DFT results

compound	symmetry	case	functional	result	experimental value
orthorhombic lutetium(III) fluoride	Pnma	-	r²SCAN+rVV10	net magnetic moment 0.00 μB per atom	-
orthorhombic Mg2HfO4	Imma	-	r²SCAN	density 5.90 g/cm³; energy above competing phases 66 meV/atom; cohesive energy 6.28 eV/atom	-
trigonal PbPt3Se5	P31m	-	r²SCAN	share of Se p in the states at the Fermi level 62 %	-
rhombohedral caesium hexafluoroarsenate	R-3m	-	GGA-PBE	volume 19.2 Å³ per atom	-
cubic divanadium pentoxide	I2_13	-	GGA-PBE	density 1.51 g/cm³; energy above competing phases -43 meV/atom; cohesive energy 6.08 eV/atom	V2O5 (Pmmn): density = 3.357 g/cm³, cohesive energy = 5.6292 eV per atom (0 K)
Tl4Sb2Te5	R-3m	-	r²SCAN+rVV10	volume 33.5 Å³ per atom	-
tetragonal BaGeP2	I-42d	without spin polarization	GGA-PBE	volume 26.4 Å³ per atom	-
SbAsF8	P1	-	HSE06	theoretical least direct gap 6.07 eV	-